Calculated properties

Mg3Sc4Al (space group P4/mmm)
functional: rSCAN
E_f: -0.17 eV/atom

In3AsSb2 (space group P3m1)
functional: r²SCAN
E_f: -0.27 eV/atom

Ca2ZnCdSi2 (space group C2/m)
functional: vdW-DF-C09
remark: doubtful: it includes the strain energy of another functional's geometry
E_f: -0.47 eV/atom

Cd3Zn3O2Te4 (space group Cm)
functional: PBEsol
E_f: -0.45 eV/atom

Ta6GaSi (space group Pm-3)
functional: PBEsol
E_f: -0.20 eV/atom

Mg5Au (space group P4/mmm)
functional: LDA
E_f: -0.21 eV/atom

MgYGaO4 (space group Imma)
functional: PBEsol
E_f: -2.67 eV/atom

RbICl (space group Cm)
functional: HSE06
E_f: -1.34 eV/atom